DFT results

F at the bcc Mo Σ9 (221)[1-10] symmetric tilt GB (most stable interstitial site, solute coverage of 1 atom per 0.89 nm²) was studied in DFT-r2SCAN (remark: this method missed its lab check), where its energy of the segregated solute minus that of the solute on a substitutional site in bulk Mo equals -2.94 eV.